compound & symmetry & system & theory & remark & result \\
\hline
slab model of the tetragonal ZrO$_{2}$ (101) surface (P42/nmc, free-standing, 6 cation layers) & - & indexed on a 3.6 × 3.6 × 5.2 Å cell, bare, doped with 1 Ca for Zr and 1 O vacancy per 45 Å² cell, dopants in the outermost cation layer & r2SCAN+rVV10 & not checked against measurements & solution energy (taking up rock-salt CaO and giving off monoclinic ZrO2) -1.303 eV per Ca; change on doping in the vacuum-level step (face near the dopants minus far face) -0.53 eV \\
MgAl$_{2}$O$_{4}$ & Fd$\bar{3}$m & spinel structure, in shear on (111) along [11-2], other stresses relaxed & r²SCAN & past the first instability in r2SCAN & volume change (at 52.5% shear strain) -0.9 % \\
a-InGaZnO$_{4}$ at a low density of 5.24 g/cm³ & - & Zn atom (neighbours O at 1.87 and 1.91 Å; nearest metal In at 2.91 Å; 1.84 Å from the defect) at an O vacancy with one H 3.8 Å away (charge 0; as H on metal; the missing O was bonded to 1 In and 2 Zn; the metals nearest to the vacant site are Zn at 1.8 Å, In at 1.9 Å, Zn at 2.1 Å, Zn at 2.5 Å and Zn at 3.2 Å) & HSE06 on r2SCAN geometries & not checked against measurements; a learned potential made the glass; the isotropic part lacks core polarization; this form is never the stable one in HSE06 & isotropic ⁶⁷Zn hyperfine coupling 204 MHz; principal ⁶⁷Zn hyperfine value (smallest in size) 194 MHz; principal ⁶⁷Zn hyperfine value (middle in size) 199 MHz; principal ⁶⁷Zn hyperfine value (largest in size) 220 MHz \\
gaseous CoCp(CO)(NH3) & - & name: ammine(carbonyl)(cyclopentadienyl)cobalt & binary-encounter-Bethe (BEB) theory on G0W0 levels//ωB97X-D3(BJ) & not checked against measurements; a ground state's spin is unsure & total electron-impact ionization cross section at 50 eV 21.6 Å²; total electron-impact ionization cross section at 70 eV 23.3 Å²; total electron-impact ionization cross section at 100 eV 23.3 Å²; total electron-impact ionization cross section at 200 eV 19.5 Å²; total electron-impact ionization cross section at 500 eV 12.1 Å²; total electron-impact ionization cross section at 1000 eV 7.54 Å² \\